orthorhombic AuHgPd2Sc2 in Amm2, orthorhombic; hybrid DFT (HSE06); mean atomic volume 18 A^3/atom
monoclinic VTa3C2Si2 in Pm, monoclinic; HSEsol+SOC; calculated energy gap 0.0 eV
monoclinic ordered Zr0.5Ti0.5Te2 in P2/m, monoclinic, -1% uniaxial deformation along [001]; r2SCAN+D3(BJ) (remark: without LO-TO splitting); highest optical phonon frequency at Γ 250 cm-1
trigonal IrNaTe2 in P-3m1, trigonal; HISS; softest optical mode frequency at q = 0 (negative if unstable) 108.7 cm-1
ScHf4Ti in Amm2, -1.2% biaxial strain in the (100) plane; DFT (r2SCAN); DOS within ~0.2 eV of EF 0.684 states/eV per atom; strain energy Es 3.885 meV/atom; average in-plane normal stress (+ tensile, − compressive) -2.436 GPa
trigonal Zr4HfS3Se7 in P3m1, trigonal, +3% uniaxial deformation along [11-20]; rVV10 (remark: without LO-TO splitting); highest optical phonon frequency at Γ 296 cm-1
rhombohedral In4BAs4Sb in R3m, rhombohedral; DFT (r2SCAN); softest optical mode frequency at q = 0 (negative if unstable) 28.74 cm-1
rhombohedral RuSrBa2O6 in R-3, rhombohedral; HISS (remark: not the ground state; doubtful); calculated energy gap 1.9 eV
hexagonal BiFeV in P63/mmc, hexagonal; DFT (PBEsol); volumetric mass density 11.37 g cm⁻³; nearest-neighbor distance averaged over all atoms 2.609 angstrom; lattice parameter a 4.456 angstrom; lattice parameter c 5.364 angstrom; ⟨d⟩ from the Bi site to its 11 NNs 2.772 angstrom
tetragonal WO3 in P4/ncc, tetragonal, +2% equibiaxial strain in (001); hybrid DFT (HSE06); highest zone-center phonon frequency of the computed cell 1087 cm-1; strain energy Es 9.928 meV/atom; average in-plane normal stress (+ tensile, − compressive) 7.329 GPa
tetragonal CuCaPN in P4/nmm, tetragonal; vdW-DF-cx; E_form -0.8 eV per atom
monoclinic Sb4Se4I3Cl in Cm, monoclinic; rVV10; mean atomic volume 33 A^3/atom
tetragonal Ag3Zr2 in P4/nmm, tetragonal; PET-MAD-S 1.6 (machine-learned potential) (remark: without LO-TO splitting); highest optical phonon frequency at Γ 203 cm-1
tetragonal Ca2GeSiN4 in I-4, tetragonal; DFT (PBEsol); stiffness matrix element C13 99.74 GPa; stiffness matrix element C33 119.4 GPa; stiffness matrix element C44 96.29 GPa; Hill-averaged Poisson ratio 0.286; vL (polycrystal) 7.429 km/s; speed of sound (shear waves, polycrystal) 4.068 km/s
trigonal MoZrS3Te in P3m1, trigonal; rVV10; incompressibility 40 GPa
cubic SnIn3 in Pm-3m, cubic; MS-B86bl; E_form 0.0 eV per atom
tetragonal Rh3Cu in P4/mmm, tetragonal; DFT-LDA; mean atomic volume 13 A^3/atom
trigonal GaMnInF6 in P312, trigonal; PBEsol+U; hole effective mass (harmonic mean over directions) 1.513 m0; highest spin magnetic moment among all atomic sites 4.684 μB
La2Se3 in Fddd; DSH; calculated energy gap 3.1 eV [experiment: La2Se3 (I-43d): band gap = 2.3 eV]
tetragonal AlGa2AgLa in I-4m2, tetragonal; DFT-LDA; mean atomic volume 19 A^3/atom
orthorhombic CdZn3Cu2Ru2 in Fmmm, orthorhombic, +2% equibiaxial strain in (001); r2SCAN+SOC; calculated energy gap 0.0 eV
rhombohedral InZn3ScO6 in R3m, rhombohedral; evGW0@r2SCAN; calculated minimum direct band gap 3.235 eV
Ta2Si in I4/mcm, +1.2% biaxial strain in the (110) plane; DFT (PBEsol); softest optical mode frequency at q = 0 (negative if unstable) 102.6 cm-1
tetragonal PdAuCa2 in P4/mmm, tetragonal; OFR2; calculated energy gap 0.0 eV